First-principles data

We ran r²SCAN+rVV10 on the (10-1) surface of K2Sr14Ge3Te9 (space group P2) and found that its ionization potential is 3.28 eV. When BN (space group R3m) is calculated with HISS, the calculated band gap by HISS is 8.01 eV and the calculated excess of the least direct gap over the band gap by HISS is 2.38 eV. Measurements on BN (phase not stated) find a band gap of 6.4 eV (300 K, indirect).